First-principles data

According to PBE0-D3(BJ)//ωB97X-D3(BJ), gaseous MoCl(NCMe) (name: (acetonitrile)chloromolybdenum) (remark: not checked against measurements) has a VDE of the rearranged anion of 1.95 eV.
According to harmonic transition-state theory on optB88-vdW//rev-vdW-DF2, the reaction CH* → C* + H* on Al-terminated Al3Ti(110) precovered with 10.7 C per nm² (1.4 nm² cell) (remark: the same calculation in rev-vdW-DF2 missed its lab check on clean surfaces' barriers; the surface itself rearranges; the layer rearranges into a lower form than its reference; an adsorbed state may be short-lived; the layer has a lower arrangement that the search missed; counts from the reactant's rearranged layer; may include a further rebuilding of the surface) has a log10(k1/s⁻¹), forward step, T = 200 °C of 0.0, a log10(k1/s⁻¹), forward step, T = 300 °C of 2.3 and a log10(k1/s⁻¹), forward step, T = 400 °C of 3.9.
At the r²SCAN level, an isolated 1.43 nm thick (001) slab of Al3Ru2 (I4/mmm, no. 139) (10 atomic layers, both faces Al-terminated and cut 1.26 Å above the next Ru layer, 300 K, current along [010], by projection on atomic spheres) shows a fraction of the ballistic conductance carried by layer 1 from the top (Al) of 2.0 %, a fraction of the ballistic conductance carried by layer 2 from the top (Ru) of 25.7 %, a fraction of the ballistic conductance carried by layer 3 from the top (Al) of 1.1 %, a fraction of the ballistic conductance carried by layer 4 from the top (Ru) of 19.3 %, a fraction of the ballistic conductance carried by layer 5 from the top (Al) of 1.9 % and a fraction of the ballistic conductance carried by layer 6 from the top (Al) of 1.9 %.
At the r²SCAN+rVV10 level, the band of the scissor of NH2 bonded to Si (4 modes per cell) at the reacting site after the step N-H* + HfCl4 → N-HfCl3* + HCl on β-Si3N4(10-10) (NH2: 4.5 nm⁻², NH: 4.5 nm⁻²) (1.3 nm² cell) (remark: not checked against measurements; the product may have lower forms) shows a per-cell infrared absorption intensity for light polarized normal to the surface of 50 km/mol.